Computed values

With PBE, we obtain for a 2D sheet of P (phosphorus) (biaxial strain ε_∥ = +0.8%) an electron affinity (EA) of 4.09 eV. With HSEsol, we obtain for a (110)-oriented slab of Ge2N2O (thickness ≈ 9 Å) an electron affinity (EA) of 4.83 eV. Calculations on a neutral selenium-on-tellurium antisite defect (SeTe) (next to 2 Bi and 1 Sc) in a sheet of BiScSeTe2 (20-atom supercell) with revTPSS (remark: doubtful) yield an electron affinity (EA) of 4.67 eV. Calculations on Ga3As2Sb (1 0 0) (space group C2, monoclinic) (t_film = 12.4 Å) with HSE06@PBE yield an electron affinity (EA) of 3.80 eV. With PBEsol, we obtain for the (010) surface of SnSiO4 (space group Cmmm) (12.9 Å film) an electron affinity (EA) of 5.82 eV. Calculations on TiGeO4 (1 0 0) (space group Pmn2_1, orthorhombic) (t_film = 4.4 Å) with LDA+U yield an electron affinity (EA) of 5.30 eV. Calculations on ordered Ga0.2Al0.8P0.8As0.2 (0 1 0) (space group Cm, monoclinic) (t_film = 7.9 Å) with PBE yield an electron affinity (EA) of 4.26 eV. With vdW-DF-cx, we obtain for a 2D sheet of Hf2TiS6 (space group C2/m, monoclinic) (2-layer-thick film) an electron affinity (EA) of 5.70 eV. With r²SCAN, we obtain for the (001) surface of rock-salt MgS (space group Fm-3m) (10.4 Å film) an electron affinity (EA) of 2.32 eV. With PBEsol, we obtain for zinc blende Si0.5Ge0.5 (1 1 0) (film thickness: 3.9 Å, termination: H) an electron affinity (EA) of 2.87 eV. With HSE06@PBE, we obtain for θ-aluminum oxide (1 0 0) (space group C2/m, monoclinic) (t_film = 17.2 Å) an electron affinity (EA) of 2.01 eV. In the lab, Al2O3 (phase not stated) shows an electron affinity of 1 eV. Calculations on a 2D sheet of Sb2S3 (antimony sulfide) (space group Pnma, orthorhombic) (number of layers: 1) with PBE+D3(BJ) yield an electron affinity (EA) of 4.21 eV. With r²SCAN, we obtain for ordered ZnS0.5Se0.5 (10-10) (space group P6_3mc, hexagonal) (t_film = 10.3 Å) an electron affinity (EA) of 4.01 eV. Calculations on a 2D sheet of ordered SnS0.5Se1.5 (space group Pm, monoclinic) (number of layers: 1) with rev-vdW-DF2 (remark: doubtful) yield an electron affinity (EA) of 5.53 eV. With LDA, we obtain for Tl2BiSbSe4 (0 1 0) (space group C2/m, monoclinic) (t_film = 8.4 Å) an electron affinity (EA) of 3.82 eV. With PBE+D3(BJ), we obtain for a 2D sheet of ordered In0.5Ga0.5Se (space group P3m1, trigonal) (4-layer-thick film) (remark: doubtful) an electron affinity (EA) of 4.99 eV. Calculations on LiLaTiO4 (1 0 0) (space group P4/nmm, tetragonal) (t_film = 9.4 Å) with LDA yield an electron affinity (EA) of 3.17 eV. Calculations on rutile-type zirconium dioxide (0 0 1) (t_film = 8.1 Å) with LDA yield an electron affinity (EA) of 2.51 eV. As measured, ZrO2 (phase not stated) has an electron affinity of 2.07 eV. Calculations on the (111) surface of cubic Ag2O (space group Pn-3m) (5.6 Å film) with LAK yield an electron affinity (EA) of 4.70 eV. Calculations on alpha-quartz silicon dioxide (0001) (space group P3_221, trigonal) (t_film = 5.5 Å) with HSEsol yield an electron affinity (EA) of 4.59 eV. Measurements on SiO2 (amorphous) find an electron affinity of 0.9 eV (298 K). With PBE+D3(BJ), we obtain for a 2D sheet of Janus SnSSe (4-layer-thick film) (remark: doubtful) an electron affinity (EA) of 5.89 eV. Calculations on the (1 0 0) facet of AgCuS (silver copper sulfide) (space group Cmcm, orthorhombic) (t_film = 7.8 Å) with HSE06 yield an electron affinity (EA) of 3.79 eV. With PBEsol, we obtain for ordered Mg0.2Cd0.2Zn0.6Se (11-20) (space group R3m, rhombohedral) (t_film = 4.1 Å) an electron affinity (EA) of 3.49 eV. With PBE, we obtain for a (001)-oriented slab of BaLa2HfO6 (about 9 Å thick, orientation given in the ordered crystal's axes, with scandium in place of the outermost lanthanum) an electron affinity (EA) of 2.17 eV. Calculations on Sn2GeSeTe2 (11-20) (space group P3m1, trigonal) (t_film = 4.3 Å) with optB86b-vdW yield an electron affinity (EA) of 3.97 eV. With PBEsol, we obtain for Zn3STe2 (0 1 0) (space group Cm, monoclinic) (t_film = 6.3 Å) an electron affinity (EA) of 3.74 eV. With PBEsol+D3, we obtain for ordered Mg0.75Zn0.25S (11-20) (space group R-3m, rhombohedral) (t_film = 3.6 Å) an electron affinity (EA) of 2.81 eV. Calculations on KAgTe (1 0 0) (space group P4/nmm, tetragonal) (t_film = 11.8 Å) with PBE+D3(BJ) yield an electron affinity (EA) of 2.59 eV. Calculations on a 2D sheet of ordered BiBr0.5I2.5 (space group Cm, monoclinic) (number of layers: 1) with PBE+D3(BJ) (remark: doubtful) yield an electron affinity (EA) of 3.99 eV. With PBE, we obtain for In2SbBi (11-20) (space group R3m, rhombohedral) (t_film = 4.8 Å) an electron affinity (EA) of 3.72 eV. Calculations on TiSnO4 (0 1 0) (space group Cmmm, orthorhombic) (t_film = 10.0 Å) with PBE yield an electron affinity (EA) of 5.46 eV. With HSE06@PBE, we obtain for a 2D sheet of MoSeTe (space group P6_3mc, hexagonal) (3-layer-thick film) (remark: doubtful: the step to a band edge, which was taken from another method's bands, may not hold here) an electron affinity (EA) of 3.11 eV.